Simulation summary

Mn3As2 (Ibam), compare: mixture by BEEF-vdW → formation energy in BEEF-vdW -0.177 eV per atom, spread of the formation energy over BEEF-vdW's ensemble 0.214 eV per atom, spread of the energy above the mixture of its competing phases 104 meV per atom, share of the ensemble in which it lies below the mixture of its competing phases 29 %